Computed values

* the reaction Al(C2H5)(Cp)* → Al(Cp)* + C2H5* on Al-terminated NiAl(100): rev-vdW-DF2 Al-C distance in the transition state (breaking bond) 3.56 Å, magnitude of the transition state's imaginary frequency (rigid slab) 163 cm-1, net Bader charge on the adsorbate in the transition state -3.27 e, zero-point correction to the forward barrier -0.03 eV